Simulation summary

With HSE06+D3(BJ), we obtain for S substituting for O near the interface of amorphous HfO₂ on single-layer MoS₂ (distance to interface 1 = 6.0 Å, in a-HfO₂, Hf coordination number 3) (remark: one site in one model; shallow levels aren't counted) a lowest-energy charge state when the Fermi level lies at the monolayer MoS₂ valence-band edge of 2 e and an equilibrium charge state (EF at the 1L-MoS₂ CBM) of 0.00 e.

With HSE06 on r²SCAN geometries, we obtain for an O atom (bonded to 1 Ga and 2 Zn; 2.33 Å from the defect) at interstitial H (charge +1; as a hydroxyl; nearest metals Zn at 2.5 Å, Zn at 2.5 Å, Zn at 2.5 Å, Zn at 2.8 Å and Zn at 2.8 Å) in amorphous Ga-Zn-O with Ga:Zn = 1:2 (remark: such values missed their lab check; a learned potential made the glass) a C_Q (e²qQ/h) of ¹⁷O of 4.57 MHz.

Calculations on the etch step (*N)SiF3 + HF(g) + H2O(g) → *NH + H2O(g) + SiF4(g) (HF breaking the last Si-N back bond, with H2O as the proton's relay; once the site has reacted with 2 HF) on (0001) surface of β-Si₃N₄ terminated by OH (6.0 nm⁻²) and NH (6.0 nm⁻²) (1.50 nm² supercell) with r²SCAN+rVV10 (remark: the reference surface relaxed to a lower form; the surface is metastable, as it has a lower form) yield a ZPE correction to the transition-state energy relative to the separated reactants of 0.04 eV and a ZPE contribution to the overall reaction energy (reactants and products both separated) of 0.08 eV.

Calculations on a pair made of magnesium substituting for silicon and vanadium substituting for silicon in 4H-SiC (4H polytype, charge -2, spin 1/2, on the quasi-cubic site of Si and the quasi-cubic site of Si, about C1 symmetry, nucleus: Si with 4 C at 1.85 to 1.89 Å, 3.1 Å from the atom with the most spin) with PBEsol on HSE06 geometries yield a site spin magnetisation (Voronoi-cell integration) of 0.011 electrons.

With G0W0@ωB97X-D3(BJ)//ωB97X-D3(BJ), we obtain for gaseous SH(OMe) (name: hydrido(methoxo)sulfur) a negative of the energy of occupied level 1 relative to vacuum, counted from the highest, degenerate levels grouped of 9.6 eV, a negative of the energy of occupied level 2 relative to vacuum, counted from the highest, degenerate levels grouped of 11.1 eV, a negative of the energy of occupied level 3 relative to vacuum, counted from the highest, degenerate levels grouped of 12.9 eV, a negative of the energy of occupied level 4 relative to vacuum, counted from the highest, degenerate levels grouped of 14.0 eV, a negative of the energy of occupied level 5 relative to vacuum, counted from the highest, degenerate levels grouped of 16.0 eV and a negative of the energy of occupied level 6 relative to vacuum, counted from the highest, degenerate levels grouped of 16.3 eV.

Calculations on an O atom (bonded to 1 In and 3 Ga at 1.91 to 2.32 Å) in amorphous In-Ga-O with In:Ga = 1:2 (pristine, quenched model 7) with LAK on r²SCAN geometries (remark: such values missed their lab check; a learned potential made the glass) yield a C_Q (e²qQ/h) of ¹⁷O of 2.86 MHz.

Calculations on a single F adatom on Rh(100) with GGA-PBEsol (remark: the same calculation in r2SCAN+rVV10 missed its lab check on barriers) yield a hopping barrier along the easiest diffusion direction of 0.196 eV.

With rev-vdW-DF2, we obtain for SiH2I adsorbed on Si-terminated TaSi2(10-12) precovered with 7.9 Br per nm² (1.53 nm² cell) (remark: this method missed its lab check on clean surfaces; the surface itself rearranges; the layer rearranges into a higher form than its reference, and a lower one may exist; an adsorbed state may be short-lived; the layer has a lower arrangement that the search missed; may include a further rebuilding of the surface) an E_form (ref. SiH₄(g), HI(g), H₂(g)) of -0.52 eV and a change in adsorption energy relative to the clean surface (positive = weaker binding) of 1.26 eV.

With LDA + Kubo-Greenwood on PBEsol geometries, we obtain for random substitution of aluminum by titanium in cubic intermetallic NiAl (space group Pm3̄m) (concentration 12% on the aluminum sublattice, 6.1 per 100 sites overall, frozen ions, orientationally averaged) a ρ0 of 43.2 μΩ-cm and a concentration-normalised residual resistivity of the defects of 7.0 μΩ cm per % of sites.

With PBE0-D3(BJ)/SMD//B3LYP-D4, we obtain for the GeH(GeH₃)(OH)-H + H₂O₂ reaction (Ge–H oxidation, aqueous, Ge cluster model) (extra explicit H2O: 3, etchant: 1 M, path: alternative to the lowest found, mechanism: one-step oxidation) (remark: this method missed its lab check; ωB97M-V's barriers for Ge and SiGe are far above those from measured etch rates) a Gibbs free energy barrier at 25 °C (largest rise from the reactants or any preceding minimum) of 123.4 kJ/mol.

Calculations on an ordered alloy with silicon at a site fraction x = 1/16 on the germanium sublattice of Ge (space group Fd3̄m) (Ge₁₅Si (F4̄3m), uncharged cell, pure shear stress on (111) along [112̄], other stresses zero) with r2SCAN meta-GGA yield a shear-induced dilatation at 1.4% shear strain of -0.1 %, a shear-induced dilatation at 3.5% shear strain of 0.0 %, a shear-induced dilatation at 7% shear strain of -0.1 %, a shear-induced dilatation at 10.5% shear strain of -0.2 %, a shear-induced dilatation at 14% shear strain of -0.2 % and a shear-induced dilatation at 17.5% shear strain of -0.4 %.

Calculations on palladium diffusion via vacancies in hexagonal V₂AlC (vanadium aluminum carbide) (space group P6₃/mmc) (replacing aluminum, with an aluminum-site vacancy as its partner) with r2SCAN meta-GGA (remark: not checked against measurements; activation energies built on it missed their lab check) yield an activation energy for migration within the (001) plane of 0.92 eV and a highest transition-state energy among the impurity hops, referenced to the ground-state impurity–vacancy complex of 0.92 eV.

With r²SCAN-D4//ωB97X-D3(BJ), we obtain for the gas-phase abstraction B(CH3)3 + Cl → B(CH2)(CH3)2 + HCl (remark: the same calculation in ωB97M-V missed its lab check on activation energies; the saddle lies below the separated products; a lower saddle may exist) an activation enthalpy at 298 K relative to the separated reactants on the doublet surface of -50.4 kJ/mol.

Calculations on a Zn atom (bonded to 4 O at 1.95 to 1.99 Å) in amorphous Ga-Zn-O with Ga:Zn = 1:5 (pristine, quenched model 3) with LAK on r²SCAN geometries (remark: such values missed their lab check; a learned potential made the glass) yield a ⁶⁷Zn C_Q of 7.5 MHz.

Calculations on Zr on Ga's site next to interstitial O in beta-Ga2O3 (space group C2/m) (in its lowest form at each charge) with r2SCAN meta-GGA (remark: the pair may not be bound; not checked against measurements) yield a relaxation volume in charge state +2 with the Fermi level at the valence band maximum of 15.5 Å³ and a defect relaxation volume in charge state +2 at EF = E_CBM of 30.0 Å³.

With r2SCAN meta-GGA, we obtain for an In atom (bonded to 4 O; to 5 O without the defect; 2.23 Å from the defect) at an O vacancy (charge 0; the missing O was bonded to 2 In and 2 Zn; nearest metals Zn at 1.8 Å, In at 2.2 Å, In at 2.2 Å, Zn at 2.4 Å and Zn at 3.1 Å) in amorphous In-Zn-O with In:Zn = 1:3 (remark: not checked against measurements; a learned potential made the glass; it may ionize in a larger cell; with the core hole its sign may differ) an initial-state chemical shift of the In 1s binding energy from its mean in the defect-free film of 0.34 eV and an initial-state In 1s core-level binding energy shift relative to the same atom in the defect-free structure of 0.25 eV.

Calculations on B on Ga's site next to a vacancy of N in wurtzite GaN (space group P63mc) (charge +3, Cs symmetry, local vibrational mode: the 2nd highest of 9) with PBEsol at r²SCAN's lattice yield a harmonic frequency of 931 cm^-1.

With r²SCAN on HSE06 geometries, we obtain for a pair made of aluminum substituting for silicon and sodium at an interstitial site in alpha-quartz SiO₂ (charge +1, spin 1/2, about C1 symmetry, nucleus: O with 2 Si at 1.61 to 1.62 Å, 4.97 Å from the atom with the most spin) (remark: HSE06, which gave the structure, may spread the hole too far) a nuclear quadrupole coupling constant of ¹⁷O of -5.06 MHz and a site spin magnetisation (Voronoi-cell integration) of 0.020 electrons.

With r2SCAN meta-GGA, we obtain for a freestanding NW (wire axis ∥ [0001], D = 1.24 nm) of hexagonal Pd₂Si (palladium silicide) (space group P6̄2m) (30 atoms/cell, cell formula Pd₂₀Si₁₀, 300 K, I ∥ wire axis) (remark: not checked against measurements) a ballistic electrical conductance for a chemical potential shift of -0.2 eV of 7.89 G₀, a ballistic electrical conductance for a chemical potential shift of -0.1 eV of 6.78 G₀, a ballistic electrical conductance for a chemical potential shift of +0.1 eV of 4.22 G₀ and a ballistic electrical conductance for a chemical potential shift of +0.2 eV of 5.29 G₀.

Calculations on tetragonal RuO₂ (ruthenium oxide) (space group P4₂/mnm) (rutile-type, (010)[001] shear, all other stress components relaxed) with RPBE (remark: the same calculation in r2SCAN missed its lab check; in r2SCAN an instability sets in before the peak; the crystal gives way abruptly) yield a theoretical strength in shear τth (first local maximum of the Cauchy stress) of 23.3 GPa.

Calculations on a surface F atom (bonded to 2 Hf; 0.3 Å below the adsorbate-free surface's top heavy atom; one of 2 alike) beside intact adsorbed Si(OEt)4 on fluorinated (1̄11) surface of monoclinic HfO₂ with 18.3 F atoms per nm² (adsorbate coverage of 0.76 per nm²) with r²SCAN+rVV10 (remark: the surface is metastable, as it has a lower form; a bond of the surface opens) yield a length of the shortest fluorine–hafnium bond of 2.09 Å and a longest F–Hf bond of 2.17 Å.

Calculations on an F atom (bonded to C, and to Ti of the surface; one of 2 alike) of intact adsorbed CF2 on clean TiN(100) (adsorbate coverage of 0.86 per nm²) with PBEsol ΔSCF on r²SCAN+rVV10 geometries (remark: its lab check passed, but had no case like this) yield an EB(F 1s) (EF = 0, calibrated to one experimental line) of 686.34 eV.

Calculations on a short-circuited Hf(0001)/wurtzite Zn₀.₆₇Mg₀.₃₃O(0001)/Hf(0001) capacitor (single-domain film of 8 cation layers, zigzag-chain ordering of the minority cation, hcp Hf coherently strained to the film) with LDA on r²SCAN+rVV10 geometries (remark: the same calculation in r2SCAN+rVV10 missed its lab check; an interface reacted; a band edge is near the Fermi level in r2SCAN+rVV10, so carriers may spill into the film; includes any change in the interface's bonding) yield an n-type Schottky barrier for P away from the electrode relative to P toward it of -0.13 eV.

With r²SCAN+rVV10//rev-vdW-DF2, we obtain for the reaction N2H4* → 2 NH2* on Ru(0001) precovered with 1.3 dmpd per nm² (1.59 nm² cell, dmpd: 2,4-dimethylpentadienyl) (remark: not checked against measurements) a ΔE_rxn (species adsorbed separately) of -1.88 eV.